Task: estimate the PET-MAD-S 1.6 (machine-learned potential) result for a neutral sulfur-on-selenium antisite defect in hexagonal NbWS₂Se₂ (space group P6̄m2, #187) (24-atom supercell, elemental reference states) (remark: doubtful: it includes the strain energy of another functional's geometry).
Answer: E_form -0.5 eV

Task: estimate the DFT (PBE) result for a neutral niobium vacancy in rhombohedral sodium tantalum niobium oxide (Na₂TaNbO₆) (space group R3̄, #148) (40-atom supercell, elemental reference states).
Answer: E_form 17.3 eV